crystal	space group	theory	remark	energy of mixing from InGaP2 and AlGaP2 in the Cm structure [meV/atom]
Al2InGa3P6	No. 8	HSE06	doubtful: it includes the strain energy of another functional's geometry	0.452